Calculated properties

crystal  space group  functional  remark  formation energy [eV per atom]
Mg₆IrAg₂  #164  BEEF-vdW  -  -0.16
InGaTe₂  #156  revTPSS  doubtful: it includes the strain energy of another functional's geometry  -0.28
Nb2TiMo  Cmm2  HSE06  doubtful: it includes the strain energy of another functional's geometry  0.00
aluminum orthoniobate  #13  LDA  doubtful: it includes the strain energy of another functional's geometry  -3.21